formula & space group & system & theory & remark & result \\
\hline
hcp Fe & P63/mmc & +1.5% biaxial strain in the (0001) plane & PBEsol & - & lowest zone-center optical phonon frequency (negative if imaginary) 243.2 1/cm \\
B2 RuV & Pm-3m & -1% biaxial strain in the (001) plane & LDA & doubtful & lowest zone-center optical phonon frequency (negative if imaginary) 80.88 1/cm \\
Br4CuNa3 & P-43m & - & r²SCAN & - & lowest zone-center optical phonon frequency (negative if imaginary) 34.18 1/cm; average electronic part of the relative permittivity 2.690 \\
Ga2Al2P3As & Pm & +2.4% biaxial strain in the (100) plane & PBEsol & - & lowest zone-center optical phonon frequency (negative if imaginary) 75.32 1/cm \\